DFT results

formula & symmetry & case & theory & remark & result \\
\hline
Si & - & substitutional beryllium impurity (Be$_{Si}$), charge -1, spin 1/2, about C3v symmetry, nucleus: Si with 4 Si at 2.36 to 2.38 Å, 5.77 Å from the atom with the most spin, mean of 3 alike & r2SCAN on HSE06 geometries & probably depends on the cell's size & spin density integrated over the atom's Voronoi cell 0.030 electrons \\
the gas-phase oxidative addition WCp2 + NH3 → WH(NH2)Cp2 & - & - & ωB97M-V//ωB97X-D3(BJ) & this method missed its lab check on activation energies; strong spin-orbit coupling is left out & TS enthalpy relative to isolated reactants (triplet surface, T = 298 K) 147.8 kJ/mol \\
amorphous InGaZnO4 of low density (5.24 g/cm³) & - & O atom (bonded to 3 In and 1 Zn; 3.84 Å from the defect) at an O vacancy (charge 0; the missing O was bonded to 1 In, 1 Ga and 1 Zn; nearest metals Zn at 1.7 Å, In at 1.7 Å, Ga at 2.8 Å, In at 3.1 Å and Ga at 3.3 Å) & HSE06 on r2SCAN geometries & such values missed their lab check; a learned potential made the glass & oxygen-17 quadrupolar coupling C_Q 2.48 MHz \\
SiMe3F adsorbed on hydroxylated α-Al2O3(0001), with 15.3 bridging OH per nm² & - & not dissociated, surface concentration 0.73E14 cm-2 & r2SCAN+rVV10 & not checked against measurements & E$_{ad}$ (negative values indicate attraction to the surface) -0.52 eV \\
Ti$_3$Rh$_5$ & Pbam, orthorhombic & r2SCAN-optimized geometry with lattice parameters c < a < b & LAK + Boltzmann transport with a constant mean free path & not checked against measurements & orbital MR (B ⊥ I, Bλ = 100 T nm, three-axis average) 2.1 %; orbital MR (B ⊥ I, Bλ = 1000 T nm, three-axis average) 43 %; longitudinal orbital MR ratio [ρ(B) − ρ(0)]/ρ(0) at Bℓ = 100 T nm, three-axis mean 0.88 %; longitudinal orbital MR ratio [ρ(B) − ρ(0)]/ρ(0) at Bℓ = 1000 T nm, three-axis mean 16 % \\
TiN(111), with a full layer of F in the places of the next N & - & reaction F* + aniline → NHPh* + HF, 0.93 nm² cell, gas at 10 Pa & transition-state theory on rev-vdW-DF2//r2SCAN+rVV10 & this method missed its lab check on sticking probabilities & Arrhenius activation energy at 250 °C, relative to the adsorbed state 2.34 eV; log10 of the first-order rate constant for reaction of the adsorbed species, in s⁻¹, at 250 °C -11.2; log10 k$_r$ (reverse reaction, k$_r$ in s⁻¹) at 250 °C 1.4; base-10 logarithm of the reactive sticking coefficient, 250 °C -24.5 \\
alpha-quartz SiO$_2$ & - & oxygen vacancy adjacent to a tin-for-silicon substitution (V$_{O}$–Sn$_{Si}$), charge -1, spin 1/2, about C1 symmetry, nucleus: O with 2 Si at 1.61 to 1.62 Å, 3.35 Å from the atom with the most spin & hybrid DFT (HSE06) & - & ¹⁷O HFC principal value A$_{ii}$ (lowest in magnitude) -14.0 MHz; ¹⁷O A-tensor eigenvalue of intermediate magnitude -14.1 MHz; principal component of A(¹⁷O) with the largest absolute value -18.2 MHz; A$_{iso}$^core(¹⁷O) 0.70 MHz \\
an isolated pair of neutral Ar and Nb atoms & - & lowest electronic state found, positive if the Nb end is positive & scalar-relativistic r2SCAN & - & dipole at 0.25 Å internuclear separation 1.03 D; dipole at 0.3 Å internuclear separation -0.21 D; dipole at 0.35 Å internuclear separation -0.17 D; dipole at 0.4 Å internuclear separation -0.67 D; dipole at 0.45 Å internuclear separation -0.68 D; dipole at 0.5 Å internuclear separation 0.14 D \\